DFT results

Q: What does r2SCAN give for TiMnIr6 (space group No. 123)?
A: The magnitude of ms(Mn) with SOC is 3.50 μ_B.

Q: What does HSE06 give for Tl2Mn3S6 (space group No. 12)?
A: The theoretical bandgap is 0.0 eV.

Task: estimate the r2SCAN result for MgZr4Ir5 (space group No. 123).
Answer: real relative permittivity (n² − k²) at 633 nm -1.6 and imaginary dielectric function ε2(633 nm) 14

Task: estimate the r²SCAN+U result for K4CuV5O15Cl (space group No. 75).
Answer: m(Cu) 0.75 μ_B

Q: What does r2SCAN give for Fe3IrPt2 (space group No. 123)?
A: The iron 3d occupation number per atom is 6.5, the centre of gravity of the occupied Fe 3d states with respect to the Fermi energy is -3.79 eV, the iridium 5d occupation number per atom is 8.1, the centre of gravity of the occupied Ir 5d states with respect to the Fermi energy is -3.51 eV, the platinum 5d occupation number per atom is 9.0 and the centre of gravity of the occupied Pt 5d states with respect to the Fermi energy is -4.08 eV.

Q: What does r²SCAN+U give for Fe3Cr2Sn(PO4)6 (space group No. 1)?
A: The net magnetization is 0.2 Bohr magnetons per atom.

Q: What does r2SCAN give for CuCrSnSe4 (space group No. 74)?
A: The effective electron mass in the c direction is 0.44 m_0, the electron effective mass along the b axis is 0.57 m_0 and the conduction-band effective mass along a is 0.60 m_0.

Task: estimate the r2SCAN result for YZn8 (space group No. 139).
Answer: bandwidth of hyperbolic dispersion 0.00 eV and interband ε2 averaged over 800–2500 nm 71